Computed values

Task: estimate the HSE06 at r2SCAN's lattice result for O on N's site next to P on Si's site in beta-Si3N4 [P63/m] (charge -2, C1 symmetry, atom: the defect's O, with 2 Si as neighbours).
Answer: single-atom (Einstein) wavenumber (stiffest axis, with all other atoms held) 908 cm-1

Q: What does PBEsol at r2SCAN's lattice give for Al on Si's site next to Ga on Si's site in α-quartz SiO2 [P3221] (charge -1, C1 symmetry, atom: the defect's Al, with 4 O as neighbours)?
A: The single-atom (Einstein) wavenumber (stiffest axis, with all other atoms held) is 573 cm-1.

Task: estimate the r²SCAN result for interstitial H in β-Ga2O3 [C2/m] (charge +1, Cs symmetry, atom: the defect's H, with 1 O as neighbours).
Answer: single-atom (Einstein) wavenumber (stiffest axis, with all other atoms held) 1946 cm-1, single-atom (Einstein) wavenumber (middle axis, with all other atoms held) 1373 cm-1 and single-atom (Einstein) wavenumber (softest axis, with all other atoms held) 1346 cm-1

Task: estimate the r²SCAN result for F at the O position next to B at the Si position (F_O–B_Si) in hafnon (HfSiO4) (charge 0, Cs symmetry, atom: the defect's B, with 3 O as neighbours).
Answer: single-atom (Einstein) wavenumber (stiffest axis, with all other atoms held) 1072 cm-1, single-atom (Einstein) wavenumber (middle axis, with all other atoms held) 961 cm-1 and single-atom (Einstein) wavenumber (softest axis, with all other atoms held) 606 cm-1

Q: What does HSE06 at r2SCAN's lattice give for S on Si's site next to Sb on Si's site in diamond cubic Si [Fd-3m] (charge 0, C3v symmetry, atom: the defect's S, with 3 Si as neighbours)?
A: The single-atom (Einstein) wavenumber (stiffest axis, with all other atoms held, 64-site cell) is 271 cm-1.

Task: estimate the r²SCAN result for the H interstitial next to Si at the Hf position (H_i–Si_Hf) in ordered Hf0.5Zr0.5O2 [Pc] (polar orthorhombic phase, Hf and Zr in alternate (001) planes, charge -1, C1 symmetry, atom: the defect's H, with 1 Si as neighbours).
Answer: single-atom (Einstein) wavenumber (stiffest axis, with all other atoms held) 2682 cm-1, single-atom (Einstein) wavenumber (middle axis, with all other atoms held) 937 cm-1 and single-atom (Einstein) wavenumber (softest axis, with all other atoms held) 890 cm-1

Task: estimate the r²SCAN result for the H interstitial next to Si at the Zr position (H_i–Si_Zr) in m-ZrO2 (charge +1, C1 symmetry, atom: the defect's Si, with 4 O as neighbours).
Answer: single-atom (Einstein) wavenumber (stiffest axis, with all other atoms held) 662 cm-1, single-atom (Einstein) wavenumber (middle axis, with all other atoms held) 653 cm-1 and single-atom (Einstein) wavenumber (softest axis, with all other atoms held) 562 cm-1

Q: What does r²SCAN give for F at the O position next to F at the O position (F_O–F_O) in sinoite (Si2N2O) (charge 0, C1 symmetry, atom: the defect's F with the shorter distance to its nearest Si, with 1 Si as neighbours)?
A: The single-atom (Einstein) wavenumber (stiffest axis, with all other atoms held) is 483 cm-1, the single-atom (Einstein) wavenumber (middle axis, with all other atoms held) is 278 cm-1 and the single-atom (Einstein) wavenumber (softest axis, with all other atoms held) is 209 cm-1.

Q: What does r²SCAN give for the H interstitial next to Al at the Hf position (H_i–Al_Hf) in monoclinic HfO2 [P21/c] (charge 0, C1 symmetry, atom: the defect's Al, with 6 O and 1 H as neighbours)?
A: The single-atom (Einstein) wavenumber (stiffest axis, with all other atoms held) is 426 cm-1, the single-atom (Einstein) wavenumber (middle axis, with all other atoms held) is 361 cm-1 and the single-atom (Einstein) wavenumber (softest axis, with all other atoms held) is 347 cm-1.

Q: What does r²SCAN give for Zn at the Ga position next to B at the Ga position (Zn_Ga–B_Ga) in GaN (charge -1, C1 symmetry, atom: the defect's B, with 4 N as neighbours)?
A: The single-atom (Einstein) wavenumber (stiffest axis, with all other atoms held) is 678 cm-1, the single-atom (Einstein) wavenumber (middle axis, with all other atoms held) is 602 cm-1 and the single-atom (Einstein) wavenumber (softest axis, with all other atoms held) is 588 cm-1.

Q: What does r²SCAN give for the H interstitial next to the F interstitial (H_i–F_i) in bixbyite In2O3 [Ia-3] (charge 0, C1 symmetry, atom: the defect's F, with 3 In and 3 O as neighbours)?
A: The single-atom (Einstein) wavenumber (stiffest axis, with all other atoms held) is 499 cm-1, the single-atom (Einstein) wavenumber (middle axis, with all other atoms held) is 309 cm-1 and the single-atom (Einstein) wavenumber (softest axis, with all other atoms held) is 169 cm-1.

Task: estimate the r²SCAN result for C on B's site next to interstitial H in BN [F-43m] (charge +1, C3v symmetry, atom: the defect's H, with 1 N and 1 C as neighbours).
Answer: single-atom (Einstein) wavenumber (stiffest axis, with all other atoms held) 2610 cm-1, single-atom (Einstein) wavenumber (middle axis, with all other atoms held) 1119 cm-1 and single-atom (Einstein) wavenumber (softest axis, with all other atoms held) 1117 cm-1

Task: estimate the r²SCAN result for an O monovacancy next to N at the O position (V_O–N_O) in InGaZnO4 [P2/m] (Ga and Zn ordered in rows, charge +1, Cs symmetry, atom: the defect's N, with 2 Ga and 2 Zn as neighbours).
Answer: single-atom (Einstein) wavenumber (stiffest axis, with all other atoms held) 762 cm-1, single-atom (Einstein) wavenumber (middle axis, with all other atoms held) 517 cm-1 and single-atom (Einstein) wavenumber (softest axis, with all other atoms held) 511 cm-1

Task: estimate the PBEsol at r2SCAN's lattice result for the O interstitial (O_i) in AlN (charge -2, C3v symmetry, atom: the defect's O, with 3 Al as neighbours).
Answer: single-atom (Einstein) wavenumber (stiffest axis, with all other atoms held) 630 cm-1

Task: estimate the r²SCAN result for the H interstitial next to C at the As position (H_i–C_As) in GaAs (charge 0, C3v symmetry, atom: the defect's C, with 1 H and 3 Ga as neighbours).
Answer: single-atom (Einstein) wavenumber (stiffest axis, with all other atoms held) 861 cm-1, single-atom (Einstein) wavenumber (middle axis, with all other atoms held) 586 cm-1 and single-atom (Einstein) wavenumber (softest axis, with all other atoms held) 586 cm-1

Task: estimate the r²SCAN result for the H interstitial next to Al at the Ti position (H_i–Al_Ti) in anatase (TiO2) (charge 0, C1 symmetry, atom: the defect's Al, with 6 O and 1 H as neighbours).
Answer: single-atom (Einstein) wavenumber (stiffest axis, with all other atoms held) 439 cm-1, single-atom (Einstein) wavenumber (middle axis, with all other atoms held) 421 cm-1 and single-atom (Einstein) wavenumber (softest axis, with all other atoms held) 399 cm-1

Task: estimate the r²SCAN result for the O interstitial next to antisite Si on the C sublattice (O_i–Si_C) in 4H-SiC (4H polytype, charge +2, C1 symmetry, atom: the defect's Si, with 1 O, 2 C and 3 Si as neighbours).
Answer: single-atom (Einstein) wavenumber (stiffest axis, with all other atoms held) 568 cm-1, single-atom (Einstein) wavenumber (middle axis, with all other atoms held) 503 cm-1 and single-atom (Einstein) wavenumber (softest axis, with all other atoms held) 335 cm-1

Task: estimate the r²SCAN result for interstitial H in alpha-Al2O3 [R-3c] (charge -1, S6 symmetry, atom: the defect's H, with 2 Al as neighbours).
Answer: single-atom (Einstein) wavenumber (stiffest axis, with all other atoms held) 2176 cm-1, single-atom (Einstein) wavenumber (middle axis, with all other atoms held) 1363 cm-1 and single-atom (Einstein) wavenumber (softest axis, with all other atoms held) 1358 cm-1

Task: estimate the r²SCAN result for a substitutional N impurity (N_Ge) in Ge (at the measured lattice, charge -1, C3v symmetry, atom: the defect's N, with 3 Ge as neighbours) (remark: may depend on the cell's size and k-points).
Answer: single-atom (Einstein) wavenumber (stiffest axis, with all other atoms held) 539 cm-1, single-atom (Einstein) wavenumber (middle axis, with all other atoms held) 538 cm-1 and single-atom (Einstein) wavenumber (softest axis, with all other atoms held) 179 cm-1